- 2H-BaNiO3 (P63/mmc), O migration by the vacancy mechanism, charge: -2, path: the easiest that leads in all three directions: r2SCAN+U on a learned potential's paths energy barrier for 3D migration 2.22 eV